{"compound": "PbSn32S7F48", "space_group": "#146", "method": "HSE06", "calculated band gap [eV]": 1.3}